crystal; symmetry; system; theory; result; measured
Mg4SeTe3; #160; -; PBEsol; "lowest optical phonon frequency at Γ (imaginary shown as negative) 29.06 cm-1; mean clamped-ion dielectric constant 5.464; n_avg (long-wavelength limit, mean over directions) 2.337; birefringence Δn (ne − no) 0.001"; -
MgLaCo2P2; #164; -; HSE06; lowest optical phonon frequency at Γ (imaginary shown as negative) 104.4 cm-1; -
P4Te3; #166; -; LDA; lowest optical phonon frequency at Γ (imaginary shown as negative) 65.70 cm-1; -
Mg2TiO4; P-3m1; -; r2SCAN; "lowest optical phonon frequency at Γ (imaginary shown as negative) 94.52 cm-1; mean clamped-ion dielectric constant 3.286; n_avg (long-wavelength limit, mean over directions) 1.813; birefringence Δn (ne − no) 0.064"; Mg2TiO4 (cubic, Fd-3m): refractive index 1.959 (at 589 nm)
Mg2CdZnS4; #111; -; r2SCAN; "lowest optical phonon frequency at Γ (imaginary shown as negative) 70.80 cm-1; mean clamped-ion dielectric constant 4.540; n_avg (long-wavelength limit, mean over directions) 2.131; birefringence Δn (ne − no) -0.028"; -
YHBr2; #194; -2.4% biaxial strain in the (0001) plane; PET-MAD-S 1.6+D3(BJ) (machine-learned potential); lowest optical phonon frequency at Γ (imaginary shown as negative) 19.41 cm-1; -
Ca3Mg; #221; -; PET-OMat-S (machine-learned potential); lowest optical phonon frequency at Γ (imaginary shown as negative) 122.0 cm-1; -
BN; Fmm2; at 0.5 GPa; rev-vdW-DF2; lowest optical phonon frequency at Γ (imaginary shown as negative) 741.6 cm-1; -
Mg2Zn3S4Te; R3m; +0.75% biaxial strain in the (0001) plane; r2SCAN; lowest optical phonon frequency at Γ (imaginary shown as negative) 31.26 cm-1; -
Cd2HgSe3; #9; -0.75% biaxial strain in the (001) plane; r2SCAN; lowest optical phonon frequency at Γ (imaginary shown as negative) 23.19 cm-1; -
diindium pentatelluride (In2Te5); #87; -; r2SCAN; lowest optical phonon frequency at Γ (imaginary shown as negative) 45.86 cm-1; -
dicopper tin trisulfide (Cu2SnS3); #44; -; PBEsol; lowest optical phonon frequency at Γ (imaginary shown as negative) 65.20 cm-1; -